Calculated properties

diamond cubic Si [Fd-3m], bismuth substitutional next to a gold substitutional (Bi<sub>Si</sub>–Au<sub>Si</sub>), most stable configuration of each charge state by HSE => lowest principal value of the elastic dipole (positive if it expands the crystal) (charge -1, Fermi level at the valence band top) 6.3 eV, middle principal value of the elastic dipole (positive if it expands the crystal) (charge -1, Fermi level at the valence band top) 12.6 eV, highest principal value of the elastic dipole (positive if it expands the crystal) (charge -1, Fermi level at the valence band top) 15.3 eV
4H-SiC [P63mc], N on C's site next to S on C's site, in its lowest form at each charge by HSE (remark: not checked against measurements) => lowest principal value of the elastic dipole (positive if it expands the crystal) (charge +1, Fermi level at the valence band top) 4.1 eV, middle principal value of the elastic dipole (positive if it expands the crystal) (charge +1, Fermi level at the valence band top) 13.2 eV, highest principal value of the elastic dipole (positive if it expands the crystal) (charge +1, Fermi level at the valence band top) 21.9 eV
monoclinic HfO<sub>2</sub>, interstitial hydrogen next to a strontium atom occupying a hafnium lattice site (H<sub>i</sub>–Sr<sub>Hf</sub>), most stable configuration of each charge state by DD-r²SCAN (remark: the pair may not be bound; not checked against measurements) => lowest principal value of the elastic dipole (positive if it expands the crystal) (charge -3, Fermi level at the valence band top) 18.4 eV, middle principal value of the elastic dipole (positive if it expands the crystal) (charge -3, Fermi level at the valence band top) 20.6 eV, highest principal value of the elastic dipole (positive if it expands the crystal) (charge -3, Fermi level at the valence band top) 32.1 eV
w-AlN, carbon atom occupying a nitrogen lattice site next to a carbon atom occupying a nitrogen lattice site (C<sub>N</sub>–C<sub>N</sub>), most stable configuration of each charge state by HSE (remark: the spin is unsure; not checked against measurements) => lowest principal value of the elastic dipole (positive if it expands the crystal) (charge +2, Fermi level at the valence band top) 7.7 eV, middle principal value of the elastic dipole (positive if it expands the crystal) (charge +2, Fermi level at the valence band top) 12.5 eV, highest principal value of the elastic dipole (positive if it expands the crystal) (charge +2, Fermi level at the valence band top) 24.1 eV